{"compound": "Mg6GeO8", "space_group": "Fm-3m", "system": "Cl on O's site, site 24e at 0.23 0 0", "method": "r²SCAN with HSE06 band edges", "remark": "further charges may be stable", "transition level above valence band (+1/-1) [eV]": 5.10, "transition level below conduction band (+1/-1) [eV]": 1.08}
{"compound": "GaAl3O6", "space_group": "R-3", "system": "interstitial Ga", "method": "HSE", "transition level above valence band (+3/+1) [eV]": 5.39, "transition level below conduction band (+3/+1) [eV]": 1.49}
{"compound": "TiNbC(10-10) surface", "space_group": "#156", "system": "Nb-terminated, with C beneath", "method": "r²SCAN", "work function [eV]": 3.46}
{"compound": "orthorhombic-I ZrO2", "system": "interstitial zirconium", "method": "r²SCAN with HSE06 band edges", "remark": "further charges may be stable", "transition level above valence band (+5/+4) [eV]": 0.58, "transition level below conduction band (+5/+4) [eV]": 4.79, "transition level above valence band (+4/+3) [eV]": 3.45, "transition level below conduction band (+4/+3) [eV]": 1.93, "transition level above valence band (+3/+2) [eV]": 3.71, "transition level below conduction band (+3/+2) [eV]": 1.67}